Calculated properties

Calculations on ZnMnS2 (P3m1) with r2SCAN yield a √⟨u²⟩ per Cartesian component for Zn at 298 K of 0.110 Å, a √⟨u²⟩ per Cartesian component for Mn at 298 K of 0.115 Å and a √⟨u²⟩ per Cartesian component for S at 298 K of 0.103 Å.